First-principles data

At the r²SCAN on HSE06 geometries level, the Si(Hf)–Sc(Hf) center in ferroelectric orthorhombic HfO2 (0 charge state, S = 1/2, symmetry close to C1) (remark: a lower, rearranged state exists; the electron may be partly the host's own) shows a net unpaired spin on all hafnium atoms combined of -0.01 electrons, a net unpaired spin on all oxygen atoms combined of 1.02 electrons, a net unpaired spin on all scandium atoms combined of 0.00 electrons and a net unpaired spin on all silicon atoms combined of -0.01 electrons.
At the DD-PBE0 on HSE06 geometries level, the O(i)–W(Hf) center in HfO4Zr (space group #7) (polar orthorhombic phase, alternating Hf/Zr (001) layers, charge state +1, S = 1/2, approximately C1 symmetry) (remark: this charge is never the stable one) shows a net unpaired spin on all hafnium atoms combined of 0.00 electrons, a net unpaired spin on all oxygen atoms combined of 1.03 electrons, a net unpaired spin on all tungsten atoms combined of -0.03 electrons and a net unpaired spin on all zirconium atoms combined of 0.00 electrons.